DFT results

Task: estimate the r2SCAN meta-GGA result for the (10-11) surface of D019 Ti3Ga (P63/mmc) (ending in TiGa over 2 Ti).
Answer: outer atoms move out from slab middle (Ti) -0.11 Å and outer atoms move out from slab middle (Ga) -0.11 Å

Q: What does r2SCAN meta-GGA give for the (11$\bar{2}$6) face of S$_{3}$Sc$_{2}$ (R$\bar{3}$, rhombohedral) (terminated by 2 S over ScS)?
A: The outer atoms move out from slab middle (S) is -0.03 Å.

Task: estimate the r2SCAN+rVV10 result for the (101) surface of CuInGa4Se8 (P-42m) (ending in Se over Se and Ga).
Answer: outer atoms move out from slab middle (Se) 0.06 Å

Q: What does r2SCAN meta-GGA give for the (0001) face of Al$_{3}$Ba$_{3}$Ga$_{2}$ (P6$_{3}$/mmc, hexagonal) (terminated by half a plane of Ba over Ga)?
A: The outer atoms move out from slab middle (Ba) is -0.70 Å.